Calculations on NbCaOF$_{5}$ (I4mm) with hybrid DFT (HSE06) yield a computed band gap of 6.28 eV.
Calculations on Mo$_{2}$O$_{6}$·H$_{2}$O (R3) with DFT (r2SCAN) yield a net moment of 0.00 μB/atom.
With DFT (r2SCAN), we obtain for SnCuLa (P6$_{3}$/mmc) a density of 7.07 g/cm³, an energy above competing phases of -49 meV/atom, a cohesive energy of 4.35 eV/atom and a states at Fermi level of 0.16 per eV per atom.
With DFT (r2SCAN), we obtain for FePSe (P2$_{1}$2$_{1}$2) a net moment of 0.00 μB/atom.